Computed values

crystal, space group, functional, shear modulus G [GPa], Young's modulus (Y) [GPa]
Sr₂SiTe₂Se₂, P2₁/m, r2SCAN meta-GGA, 16, 42
NdBiO₂Br₂, P4mm, r²SCAN+D4, 27, 67